ZnAu3 (Pm-3m)
functional: PET-OMAD-S (machine-learned potential)
lowest optical phonon frequency at Γ (imaginary shown as negative): 68.87 cm^-1

InGa2Al3P6 (P3m1)
functional: optB88-vdW
volume: 21.8 Å^3/atom

InAlS3 (Cc)
functional: r2SCAN meta-GGA
computed bandgap: 2.21 eV

AgAl3P2Te2 (P-4m2)
functional: DFT (PBEsol)
remark: doubtful
static ε_r: 11.0

Fe3GaAl2 (P4/mmm), -3.6% (001) biaxial strain, out-of-plane dimension fixed
functional: r2SCAN meta-GGA
remark: doubtful: it relaxed to a cell whose proportions differ from the given one's by over 8%; without LO-TO splitting
maximum zone-center phonon frequency (no LO-TO splitting): 421 cm^-1

Sr2MnSnO6 (I4/m), -2.4% biaxial strain in the (001) plane
functional: PBEsol+SOC
largest local spin magnetic moment μ_spin: 2.648 μ_B
highest atom-resolved orbital moment m_L in absolute value: 0.027 μ_B

clinosafflorite (CoAs2), ε_[010] = -0.5%, uniaxial
functional: DFT (PBEsol)
E_strained − E_unstrained: 0.392 meV/atom
longitudinal stress in uniaxial tension (+) or compression (−): -1.681 GPa

Hf3Ru2Ir (P4/mmm)
functional: SevenNet-l3i5 (machine-learned potential)
volume: 17.3 Å^3/atom